Cs-site K (KCs) in Cs2TaBr2I4 [C2/m, no. 12] (1/8 substitution) was studied in DFT-HSE06, where its electronic density of states near the Fermi level (within about 0.4 eV) equals 0.337 states/eV per atom.
HfTi2In [P4/mmm, no. 123] was studied in optB88-vdW, where its electronic density of states near the Fermi level (within about 0.4 eV) equals 1.222 states/eV per atom.
Pt-site Co (CoPt) (4-fold site) in Sr2Pt3ZnGe4 [P-4m2, no. 115] (dopant: Co, 6.67%) was studied in optPBE-vdW, where its electronic density of states near the Fermi level (within about 0.4 eV) equals 0.451 states/eV per atom.
Within optB88-vdW, S-site I (IS) in 2H-NbS2 (1/16 substitution) (remark: doubtful: the cells may differ in a second way, such as a distortion that only some of them made, so their differences needn't come from the stated change) is found to have an electronic density of states near the Fermi level (within about 0.4 eV) of 0.582 states/eV per atom.